Al$_2$S$_3$ [C2/m], neutral vacant Al site (6-fold site), supercell size: 60 atoms / r²SCAN / calculated widest gap near the Fermi level 1.881 eV / calculated gap between filled and empty levels 0.000 eV [observed: undoped Al2S3 (wurtzite): band gap = 4.1 eV (298 K)]
Ni$_2$Ge$_3$O$_8$ (100) surface [C2/m], 14.1-Å-thick slab / MACE-MPA-0 (machine-learned potential) / surface energy 0.8 J/m²
InPt$_8$ [I4/mmm] / r²SCAN / density of states within about 0.2 eV of the Fermi level 0.933 states/eV per atom
MoHf$_5$Si$_4$ [P4/m], neutral Mo self-interstitial, vs. pure elements, 30 atoms/cell / GGA-PBEsol / defect formation energy 4.3 eV